DFT results

| Crystal | Symmetry | Case | Method | Remark | Result | observed |
|---|---|---|---|---|---|---|
| Hf₄N₃ | #139 | - | PBEsol | - | cell volume per atom 13.0 Å³ per atom | - |
| RhCuAl4 | I422 | Au substituting for Rh, 1 in 4 | PBE | doubtful: it includes the strain energy of another functional's geometry | substitution energy 1.51 eV | - |
| Hg₃SeTe₂ | #156 | (11-20) face, 9.0 Å film | PBEsol | - | valence band maximum below the vacuum level 5.03 eV | - |
| Sn₂MgO₃ | #36 | 2D sheet, 1 layer | PBE+D3(BJ) | - | ⟨dNN⟩ 2.060 Å; thickness d from the bottommost to the topmost atom 7.541 Å; unit-cell parameter a 3.343 Å; b 5.832 Å | - |
| Cs₂TeBr₅Cl | #107 | - | PBEsol | - | transverse acoustic velocity vT in polycrystalline form 1.205 km/s; elastic Debye temperature θD 121.8 K | - |
| Li2TaNbO6 | Amm2 | (010) surface, 13.3 Å film | PBE | - | CBM depth below vacuum 4.29 eV | - |
| PdSr₂O₃ | #71 | (001) face, 12.7 Å film | PBEsol | - | calculated band gap Eg 0.27 eV | - |
| Pd | Fm-3m | neutral C interstitial, 27-atom cell, from the pure elements | PBEsol | doubtful: it includes the strain energy of another functional's geometry | formation enthalpy -0.07 eV | - |
| Al₂Ga₂InAs₅ | #8 | (010) face, 8.2 Å film | LAK | - | calculated min. direct gap 1.614 eV | - |
| NbSeSBr2 | C2/m | - | HSE06@PBE | - | calculated largest energy gap near the Fermi level 1.554 eV; calculated energy gap between occupied and unoccupied states 1.554 eV | - |
| defect chalcopyrite Ga₂CdTe₄ | #82 | neutral Cd vacancy defect (Vac_Cd), 35-atom cell, from the pure elements | PBE+D3(BJ) | doubtful: it includes the strain energy of another functional's geometry | formation enthalpy 1.93 eV | - |
| L10 VIr | - | (110) face, 5.8 Å film | vdW-DF-cx | - | WF 4.62 eV | - |
| CaGe | - | (001) thin film, about 8 Å thick, with Gd for the outermost Ca | LDA | - | ⟨dNN⟩ 2.767 Å; thickness d from the bottommost to the topmost atom 6.072 Å; nearest-neighbor distance between a substituted site and the rest of the film 2.994 Å | - |
| Cd3HgTe4 | P-43m | - | PBEsol | - | calculated band gap Eg 0.36 eV | Cd0.75Hg0.25Te (alloy, F-43m): optical gap = 1.03 eV (film, electrodeposited, annealed at 300 C, optical absorption) |
| ZnWO4 | C2/c | sheet, 1 layer | HSE06@PBE | - | calculated min. direct gap 5.509 eV | - |
| Ta₂PdS₃Se₃ | #8 | neutral Ta vacancy defect (Vac_Ta) (next to 3 S and 4 Se), 27-atom cell | r2SCAN+D3(BJ) | - | average DOS within approximately ±0.4 eV of the Fermi level 0.193 states/eV per atom | - |